Simulation summary

trigonal MoSeS in #164 | r2SCAN+rVV10 | average second-order on-site IFC of Mo atoms: 383 N/m | average second-order on-site IFC of Se atoms: 197 N/m | average second-order on-site IFC of S atoms: 199 N/m
monoclinic Tb4N2Se3 in #12 | r2SCAN | highest polar LO phonon frequency: 683 cm⁻¹
Ba4Ti3O10 in I4/mmm, electrons | HSE06+SOC | Seebeck coefficient α for a doping density of 1e+18/cm³ at 300 K: -528 uV/K | Seebeck coefficient α for a doping density of 1e+19/cm³ at 300 K: -330 uV/K | Seebeck coefficient α for a doping density of 1e+20/cm³ at 300 K: -138 uV/K | Seebeck coefficient α for a doping density of 1e+21/cm³ at 300 K: -25 uV/K
AlWB MAB phase | PBEsol+SOC | EPC constant λ: 0.25 | percentage of the electron-phonon coupling constant λ from the three lowest branches: 38 % | superconducting transition temperature: 0.00 K | superconducting Tc from anisotropic theory: 0.00 K | phonon-enhanced Sommerfeld coefficient: 1.7 mJ/(K² mol of formula units) | total density of states at EF (spin up + spin down): 0.19 per eV per atom
open-framework Si (Si24), n-type conduction | HSE06+SOC | (S²σ/τ)_max at T = 300 K: 16 ×10¹⁰ W/(m K² s) | (S²σ/τ)_max at T = 600 K: 36 ×10¹⁰ W/(m K² s) | (S²σ/τ)_max at T = 900 K: 66 ×10¹⁰ W/(m K² s)
monoclinic TiPO4F in #15 | r2SCAN | static relative permittivity: 16.4
rhombohedral MnNiLa2O6 | r2SCAN+U | nearest-neighbour Mn–O distance: 1.90 Å | nearest-neighbour Ni–O distance: 2.03 Å | nearest-neighbour La–O distance: 2.43 Å
BaMg2Sb2 in P-3m1, Ba 3d core level, reference: barium, in space group 229 | r2SCAN | core-level-to-VBM binding energy difference: 780.01 eV | chemical shift of the core level: -0.49 eV | initial-state shift: -1.45 eV | final-state part of the XPS binding energy shift: 0.96 eV